DFT results

InGaSbAlAs4 [I-4] / r2SCAN (remark: doubtful: the cell and its end members may not have kept one structure) / alloy formation enthalpy from the I-4 parent compounds InGa2AlAs4 and InSb2AlAs4: 46.30 meV per atom